{"compound": "PdCo7", "space_group": "Fmmm", "method": "PET-OMat-S (machine-learned potential)", "bulk modulus B0 [GPa]": 177}
{"compound": "Ga2NP", "space_group": "P3m1", "system": "at 5 GPa", "method": "WC", "density of states N(E) averaged over approximately EF ± 0.2 eV [states/eV per atom]": 0.079}
{"compound": "La3LuO6", "space_group": "Cm", "method": "PBE", "calculated direct band gap [eV]": 3.960}
{"compound": "TiAs", "space_group": "Fm-3m", "system": "-4.5% biaxial strain in the (001) plane, other dimensions held", "method": "PET-OMat-S (machine-learned potential)", "remark": "without LO-TO splitting", "maximum zone-center phonon frequency (no LO-TO splitting) [cm-1]": 337}